Simulation summary

## Pd3Sc2Ca (P4/mmm)
SevenNet-l3i5 (machine-learned potential) results
formation enthalpy: -0.86 eV/atom